[PBE+D3(BJ)] S1 Te1 W1 (space group R3m), +0.75% shear strain between [0001] and [1-100]: total energy per atom referenced to zero strain = 0.108 meV per atom, σ_shear = 0.233 GPa
[MACE-MPA-0 (machine-learned potential)] InGaP2 (space group P3m1), +0.8% biaxial strain in the (0001) plane: total energy per atom referenced to zero strain = 1.319 meV per atom, average in-plane stress (tensile positive) = 1.095 GPa
[PET-OMAD-S (machine-learned potential)] InGaO3 (space group Cm), +3% uniaxial strain along [010], other dimensions held: total energy per atom referenced to zero strain = 7.983 meV per atom, uniaxial tensile stress (negative in compression) = 6.852 GPa
[PET-OMat-S (machine-learned potential)] Fe7 Ni1 (space group C2/m), +1.6% uniaxial strain along [100], other dimensions held: total energy per atom referenced to zero strain = 2.504 meV per atom, uniaxial tensile stress (negative in compression) = 4.283 GPa